First-principles data

crystal & space group & theory & shear modulus [GPa] & Young's modulus [GPa] \\
\hline
β-HfMo2O8 & C2/c & r2SCAN meta-GGA & 48 & 126 \\
orthorhombic B1 N1 Zr4 & Imma & r2SCAN meta-GGA & 64 & 164 \\
ScCo3 & Pm-3m & r2SCAN meta-GGA & 34 & 95 \\
orthorhombic S2 Sc3 Si1 & Immm & r2SCAN meta-GGA & 66 & 160 \\
tetragonal Bi1 Te1 Th1 & P4/nmm & r²SCAN+rVV10 & 32 & 83 \\
monoclinic Hf3 O12 Sn4 Ti1 & Pm & r2SCAN meta-GGA & 53 & 138 \\
monoclinic Cu1 Na1 O2 & C2/m & r2SCAN meta-GGA & 37 & 96 \\
Cs3Pb2Br7 & I4/mmm & r²SCAN+rVV10 & 7 & 19 \\
orthorhombic Se1 Si2 & Pmmn & r²SCAN+D4 & 31 & 73 \\
monoclinic B2 Ni5 Zr1 & P2$_1$/m & r2SCAN meta-GGA & 82 & 219 \\
rhombohedral Al5 La2 Zn12 & R$\bar{3}$m & r2SCAN meta-GGA & 42 & 108 \\
Zr3CuN & Cmcm & r2SCAN meta-GGA & 74 & 192 \\
rhombohedral Co4 Ge1 Mn3 & R$\bar{3}$m & r2SCAN meta-GGA & 116 & 293 \\
orthorhombic Cs1 F5 Te1 & Pnma & r²SCAN+rVV10 & 7 & 19 \\
tetragonal Al1 Bi2 Ti4 & I4/mcm & r2SCAN meta-GGA & 51 & 128 \\
tetragonal B2 C2 Ce1 & P4/mbm & DFT (PBEsol) & 134 & 321 \\